Hf4CN2S2 (space group P-3m1) / r²SCAN+rVV10, from the optical spectrum / plasma energy of the free electrons 4.01 eV
tetragonal SrPdN (space group #131) / r²SCAN, from the optical spectrum / plasma energy of the free electrons 4.18 eV
ZrSiO (space group P4/nmm) / r²SCAN, from the optical spectrum / plasma energy of the free electrons 4.37 eV
hexagonal Zr6MoSb2 (space group #189), wavelength: 633, thickness: 10 / PBEsol, from the optical spectrum / plasma energy of the free electrons 2.45 eV